Simulation summary

Task: estimate the PBEsol result for Al2GeS (I-42d, no. 122) (under 2 GPa).
Answer: calculated bandgap 1.00 eV

Q: What does HSE06 give for ordered Ga0.4In0.6N (I4/mmm, no. 139)?
A: The calculated bandgap is 0.94 eV.